Simulation summary

With DFT (PBEsol), we obtain for ScInGa2O6 (R3, no. 146) a mean electron mass of 0.29 electron masses.

Calculations on Ni3Sn4 (C2/m) (at 6 GPa) with LAK yield a density of states within about 0.2 eV of the Fermi level of 0.365 states/eV per atom.